DFT results

When CdZn4O5 in I-4 is calculated with SCAN (remark: doubtful: it includes the strain energy of another functional's geometry), the enthalpy of formation is -1.54 eV atom⁻¹.
When SrNi2Zn3 in Cmcm is calculated with SevenNet-l3i5 (machine-learned potential), the mean atomic volume is 17.4 Å³/atom.
We ran SCAN+rVV10 on MgZr4Zn(110) surface in P4/mmm (slab thickness = 8.9 Å) and found that its density of states N(E) averaged over approximately E_F ± 0.2 eV is 1.286 states/eV per atom.
We ran BEEF-vdW on PtSnTe(100) surface in Pca21 (slab thickness = 9.7 Å) and found that its density of states N(E) averaged over approximately E_F ± 0.2 eV is 0.377 states/eV per atom.
When Mn substituting for Cu (site 1 of 4) in PdAu2Cu4Sn5 in P3m1 (1 in 12) is calculated with HSE12s (remark: doubtful), the net spin magnetic moment per cell is 3.889 μ_B.
We ran GGA-PBEsol on a sheet of AgCoCl3 and found that its conduction band minimum below the vacuum level is 5.68 eV.
When a sheet of TiMo4S8Se2 in Cm (thickness 1 layer) is calculated with PET-OMat-S (machine-learned potential) (remark: doubtful: it includes the strain energy of another functional's geometry), the enthalpy of formation is -0.90 eV atom⁻¹.
When a neutral Sc vacancy (site 2 of 2) in YSc3Al2N6 in P2/m (24-atom cell, from the pure elements) is calculated with PET-OMat-S (machine-learned potential), the E_form is 7.58 eV.
When HfPdSn in P63mc is calculated with r²SCAN, the length of lattice vector a is 4.479 Å and the unit cell dimension c is 6.896 Å.
We ran CAM-B3LYP on Bi replacing Se (site 2 of 5) in Hf4S3Se5 in Pm (sublattice concentration 1/10) (remark: doubtful) and found that its net spin magnetic moment per cell is 0.500 μ_B and its largest local magnetic moment (spin contribution) is 0.170 μ_B.
When SrPt2CuSi2(10-10) surface in P-3m1 (slab thickness = 10.8 Å) is calculated with GGA-PBEsol (remark: doubtful), the density of states N(E) averaged over approximately E_F ± 0.2 eV is 0.369 states/eV per atom.
We ran r²SCAN on Sc substituting for Ti (10-fold site) in Ti3Co5 in Cmmm (1 in 12) (remark: doubtful: the cell isn't fully relaxed) and found that its density of states N(E) averaged over approximately E_F ± 0.4 eV is 0.624 states/eV per atom, its spin polarization near the Fermi level is 11.35 %, its net spin magnetic moment per cell is 19.59 μ_B and its largest local magnetic moment (spin contribution) is 1.904 μ_B.
We ran vdW-DF-C09 on CsRbCaCl4(100) surface in I4mm (slab thickness = 5.3 Å) and found that its calculated E_g is 5.53 eV.
We ran r²SCAN on a neutral O vacancy (site 1 of 4) in CuPbAsO4 in P-1 (28-atom host supercell) and found that its calculated largest energy gap near the Fermi level is 2.082 eV and its calculated highest occupied to lowest unoccupied eigenvalue gap is 2.082 eV.
When undoped ZnS (sphalerite, F-43m) is measured, the band gap is 3.6 eV (at Γ). We ran GGA-PBEsol on Re replacing Zn in zinc-blende ZnS (sublattice concentration 1/16) and found that its calculated largest energy gap near the Fermi level is 1.392 eV and its calculated highest occupied to lowest unoccupied eigenvalue gap is 0.000 eV.
We ran GGA-PBEsol on a neutral Sr vacancy in SrRu2BGe2 in P4/mmm (24-atom cell) and found that its density of states N(E) averaged over approximately E_F ± 0.4 eV is 0.239 states/eV per atom.
We ran HSE on YScAg4(101) surface in P4/mmm (slab thickness = 10.0 Å) and found that its calculated E_g is 0.00 eV.
When ScAgTe2(10-10) surface in P-3m1 (slab thickness = 10.8 Å) is calculated with SOGGA, the conduction band minimum below the vacuum level is 4.56 eV.
We ran GGA-PBEsol on InVSe2 in P-6m2 and found that its lowest q = 0 optical phonon frequency ν_opt (minus sign if imaginary) is 19.02 cm-1.
We ran HSE12s on TaNb10(001) surface in C2/m (slab thickness = 14.1 Å) (remark: doubtful: it includes the strain energy of another functional's geometry) and found that its surface energy is 2.45 J m⁻².
We ran AM05 on a neutral H interstitial in Rb2CoNi2S4 in Fmmm (36-atom cell) and found that its calculated highest occupied to lowest unoccupied eigenvalue gap is 0.000 eV.
We ran r2SCAN+SOC on Ba3Mg2Zn(101) surface in P4/mmm (slab thickness = 11.7 Å) (remark: doubtful: it includes the strain energy of another functional's geometry) and found that its surface energy is 0.50 J m⁻².
When MgScNi(110) surface in P4/mmm (slab thickness = 9.0 Å) is calculated with SevenNet-0 (machine-learned potential), the surface energy is 0.98 J m⁻².
When MnAu4Ag(101) surface in P4/mmm (slab thickness = 9.4 Å) is calculated with r2SCAN+rVV10 (remark: not the ground state), the largest local magnetic moment (spin contribution) is 4.356 μ_B.